Calculated properties

crystal & symmetry & case & functional & result \\
\hline
HfZr2N3 & P2/m & - & SevenNet-0 (machine-learned potential) & lowest optical phonon frequency at Γ (imaginary shown as negative) 69.61 cm-1 \\
hexagonal-diamond germanium & - & +2% [11-20] uniaxial strain & PET-OMAD-S (machine-learned potential) & lowest optical phonon frequency at Γ (imaginary shown as negative) 57.66 cm-1 \\
ordered ZnSe0.5S0.5 & P3m1, No. 156 & -1% [11-20] uniaxial strain & PBEsol & lowest optical phonon frequency at Γ (imaginary shown as negative) 44.51 cm-1; mean clamped-ion dielectric constant 6.637; direction-averaged n(0) 2.576 \\
CdS & P63mc & on the lattice of CdSe & PBE & lowest optical phonon frequency at Γ (imaginary shown as negative) 49.70 cm-1 \\
CaMg2Sb2 & P-3m1 & - & PBEsol & lowest optical phonon frequency at Γ (imaginary shown as negative) 77.59 cm-1; mean clamped-ion dielectric constant 10.74; direction-averaged n(0) 3.277 \\
InGaSe2 & R3m & +2% biaxial strain in the (0001) plane & LDA & lowest optical phonon frequency at Γ (imaginary shown as negative) 47.05 cm-1 \\
ordered W0.5Mo0.5Se2 & P-6m2, No. 187 & (0001)-plane biaxial strain: +3.6% & LDA & lowest optical phonon frequency at Γ (imaginary shown as negative) 25.37 cm-1 \\
mercury difluoride & Fm-3m, No. 225 & - & PBE+D3(BJ) & lowest optical phonon frequency at Γ (imaginary shown as negative) 177.2 cm-1 \\
Ba2InSbS5 & Cmc2_1, No. 36 & - & MACE-MPA-0 (machine-learned potential) & lowest optical phonon frequency at Γ (imaginary shown as negative) -67.95 cm-1 \\
WZ aluminium arsenide & - & - & PBE+D3 & lowest optical phonon frequency at Γ (imaginary shown as negative) 68.50 cm-1 \\
ordered GaTe0.5S0.5 & R-3m, No. 166 & - & PET-OMat-S (machine-learned potential) & lowest optical phonon frequency at Γ (imaginary shown as negative) 42.08 cm-1 \\
aluminum(III) oxide & R3m, No. 160 & (0001)-plane biaxial strain: +1.5% & SevenNet-l3i5 (machine-learned potential) & lowest optical phonon frequency at Γ (imaginary shown as negative) 210.2 cm-1 \\